Simulation summary

1. tetragonal Ca3In2O6 (space group I4/mmm, #139): r2SCAN meta-GGA optical absorption threshold at 10 per micron 4.335 eV, reflectance at 589 nm 12.01 %, refractive index at a wavelength of 589 nm 2.061, extinction coefficient at 589 nm 0.000, refractive index at a wavelength of 193 nm 2.389, extinction coefficient at 193 nm 0.901
2. tetragonal Ti5Fe4Rh (space group P4/mmm, #123): DFT (PBEsol) (remark: without LO-TO splitting) maximum zone-center phonon frequency (no LO-TO splitting) 371 cm^-1